DFT results

We ran band alignment in G0W0 (on r²SCAN's bands) on the (11-20) surface of Sr3Sc2O6 (R-3c) and found that its IP (G0W0) is 5.17 eV and its electron affinity χ of the lowest-energy surface from G_0W_0 is -0.89 eV.
We ran band alignment in G0W0 (on r²SCAN's bands) on a (101)-oriented surface of germanium ditelluride (GeTe2) (#122) and found that its IP (G0W0) is 5.53 eV and its depth of the G0W0 quasiparticle conduction band edge below the vacuum level is 4.57 eV.
We ran band alignment in G0W0 (on r²SCAN's bands) on Bi2SrTe4(0001) surface (#166) and found that its IP (G0W0) is 5.91 eV and its electron affinity χ of the lowest-energy surface from G_0W_0 is 4.69 eV.
We ran G0W0 from r²SCAN, with the vacuum from r²SCAN on LiSi2N3(110) surface (#36) (atoms: as cut) and found that its IP (G0W0) is 6.83 eV and its depth of the G0W0 quasiparticle conduction band edge below the vacuum level is -0.60 eV.
When GaCdSbS(11-20) surface (#160) is calculated with band alignment in G0W0 (on r²SCAN's bands), the IP (G0W0) is 5.48 eV and the electron affinity χ of the lowest-energy surface from G_0W_0 is 4.46 eV.
We ran band alignment in G0W0 (on r²SCAN's bands) on Be4CdTe5(1110) surface (#119) and found that its IP (G0W0) is 6.10 eV and its electron affinity χ of the lowest-energy surface from G_0W_0 is 3.18 eV.
We ran band alignment in G0W0 (on r²SCAN's bands) on double perovskite barium indium tantalate(100) surface (remark: from the mean of two faces 2.0 eV apart) and found that its IP (G0W0) is 6.38 eV, its depth of the G0W0 quasiparticle conduction band edge below the vacuum level is -0.04 eV, its height of the G0W0 conduction band minimum above the proton reduction level at pH 7 is 4.07 eV, its G0W0 driving force for oxygen evolution at pH 7 is 1.12 eV and its lower of the G0W0 driving forces for HER and OER on the most stable facet at pH 7 is 1.12 eV.
We ran G0W0 from r²SCAN, with the vacuum from r²SCAN on NaCl-type barium polonide(100) surface and found that its IP (G0W0) is 5.30 eV and its depth of the G0W0 quasiparticle conduction band edge below the vacuum level is 2.55 eV.
When the (001) surface of Bi4GeS7 (C2/m) (against: CdTe) is calculated with band alignment in G0W0 (on r²SCAN's bands), the IP (G0W0) is 5.61 eV, the depth of the G0W0 quasiparticle conduction band edge below the vacuum level is 4.51 eV, the G0W0 conduction band offset relative to CdTe for the most stable surface is -0.02 eV, the G0W0 valence band offset (hole barrier) from CdTe at the most stable surface is -0.69 eV and the limiting band-offset barrier for carriers from CdTe (G₀W₀) is -0.69 eV.
When the (11-1) surface of Ba2GeP2 (P21/c) is calculated with band alignment in G0W0 (on r²SCAN's bands) (remark: about 0.4 eV more on a face of like energy), the IP (G0W0) is 3.49 eV and the electron affinity χ of the lowest-energy surface from G_0W_0 is 2.41 eV.
When wurtzite beryllium selenide(10-10) surface is calculated with band alignment in G0W0 (on r²SCAN's bands), the IP (G0W0) is 7.19 eV and the electron affinity χ of the lowest-energy surface from G_0W_0 is 2.36 eV.
We ran band alignment in G0W0 (on r²SCAN's bands) on Ba2HoB2O6Cl(001) surface (#11) (atoms: as cut, against: CdTe) (remark: 4f levels left out) and found that its IP (G0W0) is 5.60 eV, its depth of the G0W0 quasiparticle conduction band edge below the vacuum level is -1.25 eV, its ΔEc relative to CdTe (G0W0) is 5.74 eV, its Ev(CdTe) − Ev at the G0W0 level is -0.69 eV and its limiting band-offset barrier for carriers from CdTe (G₀W₀) is -0.69 eV.
We ran band alignment in G0W0 (on r²SCAN's bands) on Sn6SiO8(110) surface (#216) (remark: the crystal distorts in a learned potential) and found that its IP (G0W0) is 5.65 eV, its depth of the G0W0 quasiparticle conduction band edge below the vacuum level is 2.93 eV, its hole barrier height Φh from rutile-phase TiO2 (G0W0) is -2.53 eV, its minimum band offset relative to rutile TiO2 (G0W0) is -2.53 eV and its ΔEc relative to rutile TiO2 (G₀W₀, lowest-energy surface) is 1.85 eV.
We ran band alignment in G0W0 (on r²SCAN's bands) on the (110) surface of Ca2SnO4 (Pbam) and found that its IP (G0W0) is 6.07 eV and its depth of the G0W0 quasiparticle conduction band edge below the vacuum level is 0.86 eV.
When the (010) surface of SrNb2O4 (Pbcm) is calculated with band alignment in G0W0 (on r²SCAN's bands), the IP (G0W0) is 2.79 eV and the electron affinity χ of the lowest-energy surface from G_0W_0 is 0.90 eV.
When β-hafnium molybdate(001) surface is calculated with band alignment in G0W0 (on r²SCAN's bands) (remark: about 1.5 eV more on a face of like energy), the IP (G0W0) is 9.36 eV and the electron affinity χ of the lowest-energy surface from G_0W_0 is 4.54 eV.